DFT results

formula  space group  system  method  remark  result
MgAl2O4 spinel  -  Cu interstitial, under the most favourable growth conditions for the dopant, Δμ_Cu = 0 eV relative to the elemental phase  r²SCAN with HSE06 band edges  a lower state may be missing; not checked against measurements  formation energy with Fermi level at valence band top (charge +2) -1.25 eV; formation energy with Fermi level at valence band top (charge +1) 1.12 eV; formation energy with Fermi level at valence band top (charge -1) 14.26 eV; formation energy with Fermi level in mid gap 4.72 eV
monoclinic HfO2  P21/c  Al on Hf's site next to N on O's site, charge +1, spin 1/2, on the O site with 3 Hf at a mean 2.08 Å, about C1 symmetry, nucleus: Hf with 7 O at 2.03 to 2.27 Å, 4.38 Å from the atom with the most spin  hybrid DFT (HSE06)  this charge is never the stable one; the isotropic part lacks core polarization  principal ¹⁷⁷Hf hyperfine value (smallest in size) 3.37 MHz; principal ¹⁷⁷Hf hyperfine value (middle in size) 3.46 MHz; principal ¹⁷⁷Hf hyperfine value (largest in size) 4.58 MHz